Computed values

r²SCAN gives Cl hopping between interstitial positions in tantalum nitride (P-62m) (at the rate-limiting saddle point for three-dimensional migration, Cl adjacent to 4 Ta and 6 N, host N shifted off the lattice sites, while at equilibrium Cl replaces one N and pushes it out) a shortest Cl-Ta interatomic distance of 2.23 Å, a shortest Cl-N interatomic distance of 2.38 Å, a d(Cl–nearest occupied ideal Ta site) of 1.84 Å and an off-centre distance of Cl from the nearest N vacancy site of 2.2 Å.